Simulation summary

| formula | system | method | density of states within about 0.2 eV of the Fermi level [states/eV per atom] |
|---|---|---|---|
| RhPt2Al3 | (110) film, about 8 Å thick, with Cu for the outermost Al | HSE06 | 0.267 |